Computed values

We ran harmonic transition-state theory on optB88-vdW//rev-vdW-DF2 on the reaction HI* + Cl* → HCl* + I* on Mo(110) precovered with 8.9 Cl per nm² (1.12 nm² cell) (remark: the same calculation in rev-vdW-DF2 missed its lab check on clean surfaces' barriers) and found that its 200 °C forward rate constant per site at unit coverages, log10(k/s⁻¹) is 4.3, its 300 °C forward rate constant per site at unit coverages, log10(k/s⁻¹) is 5.6 and its 400 °C forward rate constant per site at unit coverages, log10(k/s⁻¹) is 6.5. When the elementary step BC* → C* + B* over Ru(10-15) is calculated with harmonic transition-state theory on r²SCAN+rVV10//rev-vdW-DF2 (remark: the same calculation in rev-vdW-DF2 missed its lab check on barriers), the log10(k_f/s⁻¹) at 200 °C is 1.6, the log10(k_f/s⁻¹) at 300 °C is 3.5, the log10(k_f/s⁻¹) at 400 °C is 4.9 and the log10 of the reverse rate coefficient in s⁻¹ per surface site at 300 °C, for unit coverages of the reacting species is 1.6. We ran harmonic transition-state theory on r²SCAN+rVV10//rev-vdW-DF2 on the reaction Rh(chd)* + O* → Rh* + cyclo[CH(O)CHCH2CH2CHCH]* on Rh(211) (chd: 1,3-cyclohexadiene) (remark: the same calculation in rev-vdW-DF2 missed its lab check on barriers; the barrier may be too low, as DFT didn't follow the whole path; the slab's lower magnetic state isn't used) and found that its 200 °C forward rate constant per site at unit coverages, log10(k/s⁻¹) is -16.3, its 300 °C forward rate constant per site at unit coverages, log10(k/s⁻¹) is -11.2, its 400 °C forward rate constant per site at unit coverages, log10(k/s⁻¹) is -7.6 and its log10 of the reverse rate coefficient in s⁻¹ per surface site at 300 °C, for unit coverages of the reacting species is 1.8.